Computed values

formula  space group  case  functional  remark  result
cubic RuSi (ruthenium silicide)  Pm-3m, #221  Re in solid solution, chemical potentials bounded by the elemental phases or spontaneous vacancy formation, competing compounds not considered  PBEsol on r²SCAN geometries  the same calculation in r2SCAN missed its lab check  equilibrium activation energy of diffusion by Ru vacancies, from its most stable site (Ru-rich) 5.99 eV; equilibrium activation energy of diffusion by Ru vacancies, from its most stable site (Si-rich) 5.07 eV
RuAl  Pm-3m  dissolved Zr, rich limits set by the pure elements or spontaneous vacancies, ignoring other compounds  optB86b-vdW on r²SCAN geometries  the same calculation in r2SCAN missed its lab check; this route is in doubt  equilibrium activation energy of diffusion by Ru vacancies, from its most stable site (Ru-rich) 5.52 eV; equilibrium activation energy of diffusion by Al vacancies, from its most stable site (Ru-rich) 5.40 eV; equilibrium activation energy of diffusion by Ru vacancies, from its most stable site (Al-rich) 2.52 eV; equilibrium activation energy of diffusion by Al vacancies, from its most stable site (Al-rich) 7.43 eV